First-principles data

Compound	Case	Method	Remark	Electronic contribution to the reaction energy [eV]	Free energy change of the reaction at 200 °C, 1 bar of each gas [eV]	Free energy change of the reaction at 300 °C, 1 bar of each gas [eV]	Free energy change of the reaction at 400 °C, 1 bar of each gas [eV]
reaction Ru(cymene)(chd)(g) + CH3OH(g) + 33/2 O2(g) → Ru(s) + 17 CO2(g) + 13 H2(g)	chd: 1,3-cyclohexadiene, cymene: p-cymene	r2SCAN+rVV10//rev-vdW-DF2	this method missed its lab check, putting depositions too far uphill	-61.60	-69.84	-71.14	-72.49
the reaction Mo(C6H6)2(g) + 3 (CH3)3CNH2(g) → Mo(s) + 3 CH3CN(g) + 9 C2H4(g)	-	r2SCAN+rVV10//rev-vdW-DF2	this method missed its lab check, putting depositions too far uphill	10.23	2.71	1.32	-0.06